{"compound": "clean (110)-oriented GaAs surface", "system": "surface Ga atom (bonded to 3 As, and to N of the adsorbate; 0.2 Å below the adsorbate-free surface's top heavy atom) beside the adsorbed product of the step N2H4 → NHNH2* + H* (N2H4 dissociates at a bond to H), coverage 0.74 × 10¹⁴ cm⁻²", "method": "HSE06 ΔSCF on r²SCAN+rVV10 geometries", "remark": "its lab check passed, but had no case like this; its calibration, in a metal, may not carry over; the product may have lower forms", "Ga 2p3/2 core-level binding energy (CLBE, from the surface's pre-adsorption vacuum level, aligned to one measured peak) [eV]": 1121.79}
{"compound": "MoO2Br + GeH3Br abstraction channel of the gas-phase MoO2Br2 + GeH3 reaction", "method": "collision-limit rate theory on r²SCAN-D4//ωB97X-D3(BJ)", "remark": "not checked against measurements; no saddle was found, and the real rate may be far lower", "upper-bound log₁₀[k_∞(100 °C)/(cm³ molec⁻¹ s⁻¹)]": -11.9, "upper-bound log₁₀[k_∞(200 °C)/(cm³ molec⁻¹ s⁻¹)]": -11.2, "upper-bound log₁₀[k_∞(300 °C)/(cm³ molec⁻¹ s⁻¹)]": -10.7, "upper-bound log₁₀[k_∞(400 °C)/(cm³ molec⁻¹ s⁻¹)]": -10.4}